HSE06 predicts that a neutral Ge vacancy (site 4 of 6) in SnGe3 [R3m] (32-atom cell, Ge-rich) (remark: doubtful: it includes the strain energy of another functional's geometry) has a formation energy of 2.78 eV.